DFT (r2SCAN) predicts that the (041) surface of GdMg2Co [Cmcm] has an E_surf of 1.0 J m⁻².

r2SCAN+rVV10 predicts that YFe4Ge2 [Pnnm] has a shear modulus G of 68 GPa and an E-modulus of 172 GPa.

r2SCAN+rVV10 gives CuPtCeGe2 [P4/nmm] a volume per atom of 18 Å^3/atom.

DFT (r2SCAN) gives WSn3Zn4P16O48 [P1] a density ρ of 3.49 g/cm3, an E_hull (compound itself excluded from the hull) of 96 meV atom⁻¹ and a cohesive energy per atom of 5.06 eV atom⁻¹.